DFT results

CuNaBrI (space group P3m1, No. 156), constrained to the AgCuBrI lattice / PET-OMat-S (machine-learned potential) / lowest optical phonon at the zone centre (negative if imaginary) 22.25 cm⁻¹
Al2PAs (space group R3m, No. 160) / LDA / lowest optical phonon at the zone centre (negative if imaginary) 86.48 cm⁻¹